First-principles data

With MACE-MPA-0 (machine-learned potential), we obtain for Ag3Cu3Sn2 (Pm) a volume of 16.9 Å³/atom.
Calculations on TaNb4CrN6 (No. 156) (under uniaxial strain of +1.6% in the [11-20] direction) with GGA-PBEsol yield a volume of 10.3 Å³/atom.